Calculated properties

formula  space group  case  method  remark  result
Nb  Im-3m  free-standing 2.35 nm thick (110) film, 10 atomic layers, 300 K, current along [1-1-1]  r2SCAN meta-GGA  not checked against measurements  ballistic conductance per width (Fermi level shifted by -0.2 eV) 46.7 G₀/nm; ballistic conductance per width (Fermi level shifted by -0.1 eV) 45.8 G₀/nm; ballistic conductance per width (Fermi level shifted by +0.1 eV) 41.6 G₀/nm; ballistic conductance per width (Fermi level shifted by +0.2 eV) 38.7 G₀/nm
AlNi  Pm3̄m, #221  unsupported 0.61-nm-thick nanosheet with (110) faces, made, slab of 3 atomic layers, ordered F adlayer (8.6 atoms/nm²) on the top surface, 300 K, transport along [001]  r2SCAN meta-GGA  not checked against measurements  ballistic conductance per width (Fermi level shifted by -0.2 eV) 6.02 G₀/nm; ballistic conductance per width (Fermi level shifted by -0.1 eV) 5.81 G₀/nm; ballistic conductance per width (Fermi level shifted by +0.1 eV) 7.27 G₀/nm; ballistic conductance per width (Fermi level shifted by +0.2 eV) 6.93 G₀/nm
Ir  Fm3̄m, #225  unsupported 0.67-nm-thick nanosheet with (111) faces, made, slab of 3 atomic layers, ordered F adlayer (7.8 atoms/nm²) on the top surface, 300 K, transport along [12̄1]  PBEsol + non-self-consistent spin-orbit coupling on rescaled r²SCAN geometries  not checked against measurements  ballistic conductance per width (Fermi level shifted by -0.2 eV) 13.4 G₀/nm; ballistic conductance per width (Fermi level shifted by -0.1 eV) 14.0 G₀/nm; ballistic conductance per width (Fermi level shifted by +0.1 eV) 14.1 G₀/nm; ballistic conductance per width (Fermi level shifted by +0.2 eV) 13.3 G₀/nm
MoP  P6̄m2, #187  unsupported 1.43-nm-thick nanosheet with (0001) faces, made, 9 atomic layers, Mo-terminated on both sides, T = 300 K, transport along [11̄00]  RPBE on rescaled r²SCAN geometries  not checked against measurements  ballistic conductance per width 11.1 G₀/nm; ballistic conductance per cross-sectional area 0.600 ×10¹⁵ S/m²; ratio to the bulk's ballistic conductance per area 1.00; ratio to the bulk's conductivity (at the same constant relaxation time) 0.592
AlRu  Pm3̄m, #221  unsupported 1.04-nm-thick nanosheet with (100) faces, made, 7-atomic-layer slab, Al termination on both surfaces, ordered Cl overlayer adsorbed on the upper one at a coverage of 5.6 atoms/nm², 300 K, current ∥ [011]  RPBE on rescaled r²SCAN geometries  not checked against measurements  ballistic conductance per width 10.5 G₀/nm; ballistic conductance per cross-sectional area 0.771 ×10¹⁵ S/m²; ratio to the bulk's ballistic conductance per area 0.581; ratio to the bulk's conductivity (at the same constant relaxation time) 0.493; ratio to the clean film's ballistic conductance (along the same crystal direction) 1.07
CoSi2  Fm-3m  free-standing 2.97 nm thick (111) film, 29 atomic layers, both faces Si-terminated and cut 1.53 Å above the next Si layer, 300 K, current along [1-21]  PBEsol on rescaled r²SCAN geometries  not checked against measurements  ballistic conductance per width 29.1 G₀/nm; ballistic conductance per cross-sectional area 0.760 ×10¹⁵ S/m²; ratio to the bulk's ballistic conductance per area 0.927; ratio to the bulk's conductivity (at the same constant relaxation time) 0.743
TiSi₂  Fddd, #70  unsupported 1.07-nm-thick nanosheet with (001) faces, made, a < b < c, 5 atomic layers thick, T = 300 K, transport along [11̄0]  PBEsol on rescaled r²SCAN geometries  not checked against measurements; functionals differ widely on its moments  ballistic conductance per width (Fermi level shifted by -0.2 eV) 4.36 G₀/nm; ballistic conductance per width (Fermi level shifted by -0.1 eV) 4.47 G₀/nm; ballistic conductance per width (Fermi level shifted by +0.1 eV) 6.66 G₀/nm; ballistic conductance per width (Fermi level shifted by +0.2 eV) 7.45 G₀/nm
MoSi₂  I4/mmm, #139  unsupported 0.45-nm-thick nanosheet with (110) faces, made, d = 2 ML, current parallel to [11̄1̄], T = 300 K  PBEsol on rescaled r²SCAN geometries  not checked against measurements  ballistic conductance per width (Fermi level shifted by -0.2 eV) 6.32 G₀/nm; ballistic conductance per width (Fermi level shifted by -0.1 eV) 5.40 G₀/nm; ballistic conductance per width (Fermi level shifted by +0.1 eV) 3.94 G₀/nm; ballistic conductance per width (Fermi level shifted by +0.2 eV) 4.33 G₀/nm
Os  P6₃/mmc, #194  unsupported 0.22-nm-thick nanosheet with (0001) faces, made, 1 ML, T = 300 K, I ∥ [112̄0]  RPBE on rescaled r²SCAN geometries  not checked against measurements; the relaxation wasn't fully converged; functionals differ widely on its moments  ballistic conductance per width (Fermi level shifted by -0.2 eV) 10.6 G₀/nm; ballistic conductance per width (Fermi level shifted by -0.1 eV) 10.7 G₀/nm; ballistic conductance per width (Fermi level shifted by +0.1 eV) 10.3 G₀/nm; ballistic conductance per width (Fermi level shifted by +0.2 eV) 10.1 G₀/nm
WC  P-6m2  free-standing 0.99 nm thick (0001) film, 7 atomic layers, both faces W-terminated, 300 K, current along [1-100]  r2SCAN meta-GGA  not checked against measurements  ballistic conductance per width (Fermi level shifted by -0.2 eV) 6.43 G₀/nm; ballistic conductance per width (Fermi level shifted by -0.1 eV) 6.40 G₀/nm; ballistic conductance per width (Fermi level shifted by +0.1 eV) 5.44 G₀/nm; ballistic conductance per width (Fermi level shifted by +0.2 eV) 4.59 G₀/nm
PtSi  Pnma, #62  unsupported 0.6-nm-thick nanosheet with (001) faces, made, 8 atomic layers thick, terminated on each side by Si 0.66 Å above the next Pt plane before relaxation, current in the [100] direction at 300 K  PBEsol + non-self-consistent spin-orbit coupling on rescaled r²SCAN geometries  not checked against measurements  ballistic conductance per width 3.36 G₀/nm; ballistic conductance per cross-sectional area 0.440 ×10¹⁵ S/m²; ratio to the bulk's ballistic conductance per area 0.975; ratio to the bulk's conductivity (at the same constant relaxation time) 0.491
Ta  Im3̄m, #229  unsupported 1.16-nm-thick nanosheet with (100) faces, made, d = 7 ML, current parallel to [001], T = 300 K  PBEsol on rescaled r²SCAN geometries  not checked against measurements  ballistic conductance per width (Fermi level shifted by -0.2 eV) 18.5 G₀/nm; ballistic conductance per width (Fermi level shifted by -0.1 eV) 17.2 G₀/nm; ballistic conductance per width (Fermi level shifted by +0.1 eV) 14.7 G₀/nm; ballistic conductance per width (Fermi level shifted by +0.2 eV) 12.5 G₀/nm
NiSi₂  Fm3̄m, #225  unsupported 1.24-nm-thick nanosheet with (111) faces, made, 12 atomic planes, both sides ending in Si 0.78 Å above the adjacent Ni plane as cut, ordered O overlayer adsorbed on the upper side at 8 atoms nm⁻², current in the [101̄] direction at 300 K  r2SCAN meta-GGA  not checked against measurements  ballistic conductance per width (Fermi level shifted by -0.2 eV) 4.43 G₀/nm; ballistic conductance per width (Fermi level shifted by -0.1 eV) 5.35 G₀/nm; ballistic conductance per width (Fermi level shifted by +0.1 eV) 7.00 G₀/nm; ballistic conductance per width (Fermi level shifted by +0.2 eV) 6.84 G₀/nm
AlIr  Pm3̄m, #221  unsupported 2.33-nm-thick nanosheet with (110) faces, made, d = 11 ML, current parallel to [001], T = 300 K  RPBE on rescaled r²SCAN geometries  not checked against measurements  ballistic conductance per width 13.6 G₀/nm; ballistic conductance per cross-sectional area 0.446 ×10¹⁵ S/m²; ratio to the bulk's ballistic conductance per area 1.29; ratio to the bulk's conductivity (at the same constant relaxation time) 1.03
ScAl₃  Pm3̄m, #221  unsupported 1.89-nm-thick nanosheet with (111) faces, made, slab of 8 atomic layers, ordered H adlayer (3.5 atoms/nm²) on the top surface, 300 K, transport along [12̄1]  PBEsol on rescaled r²SCAN geometries  not checked against measurements  ballistic conductance per width 8.06 G₀/nm; ballistic conductance per cross-sectional area 0.332 ×10¹⁵ S/m²; ratio to the bulk's ballistic conductance per area 0.586; ratio to the bulk's conductivity (at the same constant relaxation time) 0.340; ratio to the clean film's ballistic conductance (along the same crystal direction) 0.894
Al  Fm3̄m, #225  unsupported 1.15-nm-thick nanosheet with (111) faces, made, slab of 5 atomic layers, ordered N adlayer (7.3 atoms/nm²) on the top surface, 300 K, transport along [101̄]  r2SCAN meta-GGA  not checked against measurements  ballistic conductance per width 11.3 G₀/nm; ballistic conductance per cross-sectional area 0.760 ×10¹⁵ S/m²; ratio to the bulk's ballistic conductance per area 0.553; ratio to the bulk's conductivity (at the same constant relaxation time) 0.290; ratio to the clean film's ballistic conductance (along the same crystal direction) 0.550